First-principles data

r²SCAN gives C15 ZrZn2 in Fd-3m a magnetisation of 0.26 T and a spin polarisation at Fermi level of 12 %. In the lab, it shows a saturation magnetisation of 0.04 T.
r²SCAN predicts that K4GeO3(NH2)2 in P21/c has a formation energy of -1.09 eV/atom.
HSE predicts that K2CuBr2Cl2 in Cmmm has a calculated least direct gap of 2.56 eV.
r²SCAN predicts that BaCaPb in Pnma has a formation energy of -0.78 eV/atom.